Simulation summary

DD-r²SCAN gives a Cd-for-Ga substitution neighboring a Cd-for-Ga substitution (CdGa–CdGa) in gallium nitride (GaN) (net magnetization 1 μB (q = -1), 0 μB (q = -2)) (remark: the pair isn't bound at some charges) a ΔQ (-1/-2) of 1.43 amu^½ Å and a maximum atomic displacement between charge states -1 and -2 of 0.07 Å. DD-r²SCAN predicts that a Cr interstitial neighboring a Ga substitutional (Crᵢ–Ga(Si)) in silicon (Si) (net magnetization 4 μB (q = +1), 5 μB (q = 0)) has a ΔQ (+1/0) of 1.13 amu^½ Å and a maximum atomic displacement between charge states +1 and 0 of 0.07 Å. hybrid DFT (HSE06) predicts that a N vacancy neighboring a Ga-for-Al substitution (VN–GaAl) in aluminum nitride (AlN) (total spin moment of 1 μB in the 0 charge state and 0 μB in the -1 charge state, with a metastable structure in the 0 charge state) has a ΔQ (0/-1) of 1.57 amu^½ Å and a maximum atomic displacement between charge states 0 and -1 of 0.12 Å.